{"formula": "bixbyite indium(III) oxide", "sg": "Ia-3, cubic", "case": "C-Ti pair (C_O–Ti_In), charge +2, spin 1/2, on the In site with 6 O at a mean 2.19 Å, about C1 symmetry, nucleus: In with 5 O at 2.13 to 2.22 Å and 1 C at 2.46 Å, 2.46 Å from the atom with the most spin", "xc": "DD-PBE0 on HSE06 geometries", "quadrupole coupling eQVzz/h of ¹¹⁵In [MHz]": 140, "net spin on the atom (in its Voronoi cell) [electrons]": 0.048}
{"formula": "homogeneous gas-phase step Rh(Me-amd)(CO)2 + CH3 ⟶ Rh(CH3NC(CH2)NCH3)(CO)2 + CH4, with Me-amd = N,N'-dimethylacetamidinate", "case": "Me-amd: N,N'-dimethylacetamidinate", "xc": "PBE0-D3(BJ)//ωB97X-D3(BJ)", "remark": "the same calculation in ωB97M-V missed its lab check on transition metals' reaction enthalpies", "reaction enthalpy at 298 K [kJ/mol]": -38.7}
{"formula": "fluorine-terminated m-HfO2(001) with a bridging F density of 7.6 nm⁻²", "case": "surface Hf atom (bonded to 4 O and 2 F, and to C of the adsorbate; 1.1 Å below the adsorbate-free surface's top heavy atom) beside intact adsorbed SiMe3(NHSiMe3), 0.95 nm⁻² coverage", "xc": "r2SCAN ΔSCF on r2SCAN+rVV10 geometries", "remark": "its lab check passed, but had no case like this; one of several forms of this termination; the surface is metastable, as it has a lower form; less sure, as electrons probably drifted into a level that the hole pulls down; less sure for a transition metal in a compound", "core-level Hf 4f7/2 binding-energy shift (relative to the substrate's own line) [eV]": 0.13, "final-state (screening) part of the Hf 4f7/2 shift (relative to the substrate's own line) [eV]": 0.18}
{"formula": "non-crystalline In-Zn oxide of metal composition In:Zn = 2:1", "case": "O atom (bonded to 3 In and 1 Zn; 3.28 Å from the defect) at an O vacancy holding one H (charge +1; as H on metal; the missing O was bonded to 3 In and 1 Zn; nearest metals Zn at 2.0 Å, In at 2.1 Å, In at 2.2 Å, In at 2.8 Å and In at 3.5 Å)", "xc": "LAK on r2SCAN geometries", "remark": "such values missed their lab check; a learned potential made the glass", "quadrupole coupling C_Q of ¹⁷O [MHz]": 1.63}
{"formula": "amorphous oxide with a metal composition of In:Ga:Zn = 1:2:1", "case": "hydroxyl's O at interstitial H (charge +1)", "xc": "DFT-r2SCAN", "remark": "such values missed their lab check; a learned potential made the glass; some sites include a lasting rearrangement of the glass", "size of the quadrupole coupling C_Q of ¹⁷O (mean over the 3 sites where it's bonded to 2 In and 1 Zn) [MHz]": 5.95, "size of the quadrupole coupling C_Q of ¹⁷O (mean over the 5 sites where it's bonded to 1 In and 1 Ga) [MHz]": 5.81, "size of the quadrupole coupling C_Q of ¹⁷O (mean over the 3 sites where it's bonded to 1 In, 1 Ga and 1 Zn) [MHz]": 5.26}
{"formula": "HCl-induced splitting of Ti(OH)F2-OTi(OH)3 (TiO2 model cluster) at its Ti–O bond under aqueous conditions", "case": "pathway via initial coordination of the entering group to the metal, an alternative to the lowest one located, 3 additional explicit waters, preassembled etchant at 1 mol/L", "xc": "PBE0-D3(BJ)/SMD//B3LYP-D4", "remark": "this method missed its lab check; the metal has fewer neighbors than in many solids, so may react far more easily than its film; the metal may hold too few waters; ωB97M-V's barriers on metals are below measured ones; forms with a further bridge, which can be much lower, were left out", "Gibbs energy barrier at 25 °C (largest rise from the reactants or any minimum reached first) [kJ/mol]": 60.2}
{"formula": "non-crystalline Ga-Zn oxide of metal composition Ga:Zn = 2:1", "case": "Ga atom (neighbours O at 1.95, 1.95, 1.96 and 1.99 Å; H at 1.69 Å; nearest metal Ga at 2.67 Å; 1.69 Å from the defect) at an O vacancy with one H 2.0 Å away (charge -1; as H on metal; the missing O was bonded to 2 Ga and 2 Zn; the metals nearest to the vacant site are Ga at 1.5 Å, Zn at 1.6 Å, Ga at 2.0 Å, Zn at 2.7 Å and Zn at 2.8 Å)", "xc": "LAK on r2SCAN geometries", "remark": "such values missed their lab check; a learned potential made the glass; metals trap two of the electrons", "quadrupole coupling C_Q of ⁷¹Ga [MHz]": 17.7, "field-gradient asymmetry η": 0.46}
{"formula": "alpha-germanium", "case": "As-S pair (As_Ge–S_Ge), at the measured lattice, charge +1, atom: S with 3 Ge at 2.37 to 2.38 Å, part of the defect", "xc": "HSE06 ΔSCF on r2SCAN geometries", "remark": "such values missed their lab check, which had only other elements; one k-point can split like atoms by about 0.3 eV", "core-level S 2p binding-energy shift (relative to S on Ge's site at charge 0) [eV]": 0.19}
{"formula": "single molybdenum adatom at a close-packed step of Pd(100)", "xc": "RPBE", "remark": "the same calculation in r2SCAN+rVV10 missed its lab check on barriers; the adatom is metastable, as it's lower once it enters or rearranges the surface; it may sink or react before it hops; the slab's magnetism may be an artefact", "hopping barrier on the upper terrace [eV]": 1.438, "hopping barrier along the step's foot [eV]": 0.918, "barrier for descending the step by a hop, from its upper edge [eV]": 1.906, "Ehrlich-Schwoebel barrier by a hop (descent saddle less terrace saddle) [eV]": 0.468, "barrier for descending the step by exchange, from its upper edge [eV]": 0.017, "Ehrlich-Schwoebel barrier by exchange (descent saddle less terrace saddle) [eV]": -1.421}
{"formula": "4H-SiC", "sg": "P63mc", "case": "Sc on Si's site next to interstitial F, 4H polytype, charge +1, spin 1/2, on the quasi-cubic site of Si, about Cs symmetry, nucleus: Si with 4 C at 1.84 to 1.97 Å and 1 Sc at 2.60 Å, 1.88 Å from the atom with the most spin", "xc": "DFT-HSE06", "net spin on the atom (in its Voronoi cell) [electrons]": 0.008, "net s spin on the atom (in its PAW sphere) [electrons]": -0.002, "net p spin on the atom (in its PAW sphere) [electrons]": -0.005, "net d spin on the atom (in its PAW sphere) [electrons]": 0.009}
{"formula": "gaseous SiH2(NSi2H6)", "case": "name: (disilylamido)dihydridosilicon", "xc": "G0W0@ωB97X-D3(BJ)//ωB97X-D3(BJ)", "remark": "not checked against measurements", "binding energy of occupied level 13 (counted from the highest, with levels of like energy grouped) [eV]": 26.1}
{"formula": "alpha-quartz SiO2", "sg": "P3221", "case": "S on O's site next to Sn on Si's site, in its lowest form at each charge", "xc": "DFT-r2SCAN", "remark": "the supercell may bias an open shell's anisotropy; not checked against measurements", "lowest principal value of the elastic dipole (positive if it expands the crystal) (charge +1, Fermi level at the valence band top) [eV]": 0.2, "middle principal value of the elastic dipole (positive if it expands the crystal) (charge +1, Fermi level at the valence band top) [eV]": 5.2, "highest principal value of the elastic dipole (positive if it expands the crystal) (charge +1, Fermi level at the valence band top) [eV]": 11.0}
{"formula": "surface-hydroxylated m-ZrO2(-111) (4.5 OH_br/nm²)", "case": "C atom (bonded to 3 F and C) of intact adsorbed CF3COOH, 0.75 nm⁻² coverage", "xc": "r2SCAN+rVV10", "remark": "at best metastable, as a reacted form is lower; a bond of the surface opens", "shortest bond length C-F [Å]": 1.33, "longest bond length C-F [Å]": 1.35, "bond length C-C [Å]": 1.55, "height above the adsorbate-free surface's top heavy atom [Å]": 1.7}
{"formula": "gaseous Ni(vtms)(CO)3", "case": "name: tricarbonyl(vinyltrimethylsilane)nickel", "xc": "ωB97X-D3(BJ)", "shortest Ni-C distance (center to ligand) [Å]": 1.814, "longest Ni-C distance (center to ligand) [Å]": 2.150, "smallest C-Ni-C angle [degrees]": 109, "largest C-Ni-C angle [degrees]": 110, "smallest C-Ni-vtms angle [degrees]": 109, "largest C-Ni-vtms angle [degrees]": 111}
{"formula": "zinc-blende InP", "sg": "F-43m", "case": "N on P's site next to interstitial H, charge 0, C3v symmetry, local vibrational mode: the 3rd highest of 4, 2-fold degenerate", "xc": "HSE06 at r2SCAN's lattice", "harmonic wavenumber (64-site cell, one k-point) [cm-1]": 447}
{"formula": "HfSiO4", "sg": "I41/amd", "case": "interstitial Ni", "xc": "DD-RSH-CAM", "remark": "a lower state may be missing; less sure for a partly filled d or f shell; the carriers may be the host's own; a charge may not be stable; this method missed its lab check", "transition level above valence band (-2/-4) [eV]": 8.13, "transition level below conduction band (-2/-4) [eV]": 0.77}
{"formula": "heavily S-doped GaAlAs2 (P-4m2) with 3.12% substitution on the As sublattice (6.8×10²⁰ cm⁻³)", "case": "long-range-ordered alloy, regularly spaced neutral dopants, constrained to the pristine r2SCAN cell, no SO coupling", "xc": "DFT-r2SCAN", "remark": "not checked against measurements", "shift of the valence band edge on doping (aligned at the host's cores) [eV]": -0.073, "spectral weight kept by the valence band edge [%]": 97, "share of the valence band edge on S [%]": 1.1, "shift of the conduction band edge on doping (aligned at the host's cores) [eV]": -0.080, "spectral weight kept by the conduction band edge [%]": 96, "share of the conduction band edge on S [%]": 2.1}
{"formula": "all-amorphous HfO2-on-InGa3Zn2O8 stack", "case": "O atom (bonded to 1 H at 0.97 Å and 2 Ga at 1.83 to 1.99 Å; bonded to the added H; 3.1 Å into the amorphous InGa3Zn2O8 from the interface) at Sn on Ga's site with added H (charge +2; 2.3 Å into the amorphous InGa3Zn2O8 from the interface) in a stack", "xc": "r2SCAN ΔSCF on HSE06 geometries", "remark": "atoms' shifts narrowly missed their lab check; one small model of the interface; includes a wider rearrangement of the stack; atoms move off their sites", "core-level O 1s binding-energy shift (relative to the mean line inside the amorphous InGa3Zn2O8 without the defect) [eV]": 1.39}
{"formula": "gas-phase ligand-exchange reaction Ti(C2H5)F3 + Zn(C2H5)2 → Ti(C2H5)2F2 + Zn(C2H5)F", "xc": "ωB97M-V//ωB97X-D3(BJ)", "remark": "not checked against measurements", "reaction enthalpy at 298 K [kJ/mol]": 89.3, "Gibbs energy of reaction at 100 °C and 1 bar [kJ/mol]": 90.5, "Gibbs energy of reaction at 200 °C and 1 bar [kJ/mol]": 90.6, "Gibbs energy of reaction at 300 °C and 1 bar [kJ/mol]": 90.6, "Gibbs energy of reaction at 400 °C and 1 bar [kJ/mol]": 90.6}
{"formula": "zinc oxide", "sg": "P63mc, hexagonal", "case": "Na interstitial at an a-type TED, Burgers vector 1/3⟨11-20⟩, line along [0001], glide plane (1-100), core structure: 8 ring, one defect per 10.4 Å of line", "xc": "HSE06 on r2SCAN geometries", "remark": "the same calculation in r2SCAN missed its lab check in Si; the core shifts or is rebuilt, so it depends on the defects' spacing", "binding energy to the dislocation (positive if they attract, Fermi level 0.21 eV above the valence band) [eV]": 1.60, "binding energy to the dislocation (positive if they attract, Fermi level 2.45 eV above the valence band) [eV]": 1.60}
{"formula": "NiF2(110)", "case": "reaction Ni* + 2 F* + 2 HI(g) → Ni vacancy + NiI2(g) + 2 HF(g) at a top Ni atom (originally bonded to 5 F), 1.20 nm² cell", "xc": "rev-vdW-DF2//r2SCAN+rVV10", "remark": "r2SCAN+rVV10 missed its lab check on which materials etch; its electronic state is in doubt", "overall reaction energy per atom removed [eV]": 2.40}
{"formula": "InN model cluster In(OH)2(H2O)-NH2 at the second transition state of its indium–nitrogen bond scission by HCl in aqueous medium", "case": "3 further explicit waters, etchant at 1 mol/L, its parts already together, a path on which the metal first binds the new group; at this point: In-N breaks", "xc": "ωB97M-V/SMD//B3LYP-D4", "In-N Wiberg bond order (bond to the leaving group)": 0.08}
{"formula": "GaN(10-10) (clean surface)", "case": "surface Ga atom (bonded to 3 N, and to O of the adsorbate; level with the adsorbate-free surface's top heavy atom) beside intact adsorbed AlMe2(OiPr), 1.01 nm⁻² coverage", "xc": "r2SCAN ΔSCF on r2SCAN+rVV10 geometries", "remark": "its lab check passed, but had no case like this; at best metastable, as a reacted form is lower", "core-level Ga 2p3/2 binding-energy shift (relative to the substrate's own line) [eV]": 0.16, "initial-state part of the Ga 2p3/2 shift (relative to the substrate's own line) [eV]": -0.09, "final-state (screening) part of the Ga 2p3/2 shift (relative to the substrate's own line) [eV]": 0.25}
{"formula": "a single In adatom on Zr(0001)", "xc": "DFT-PBEsol", "distance to the nearest Zr atom (at the easiest hop's saddle) [Å]": 2.84, "height above the clean surface's outermost atom (at the easiest hop's saddle) [Å]": 2.26, "magnitude of its Hirshfeld spin moment (at the easiest hop's saddle) [μB]": 0.00}